Computed values

We ran PET-OMat-S (machine-learned potential) on HfTiV4 (space group F-43m) and found that its volume is 15.6 Å³ per atom.

When Hf$_{2}$Ti$_{2}$CN$_{3}$ (space group P4mm, tetragonal) is calculated with HSE06 hybrid DFT, the volume is 10.8 Å³ per atom.